Crystal, Symmetry, Case, Theory, Remark, Top optical phonon [cm-1]
ordered Ge0.5Si0.5O2, "Cmmm, No. 65", +1.5% shear strain between [001] and [010], DFT (r2SCAN), without LO-TO splitting, 906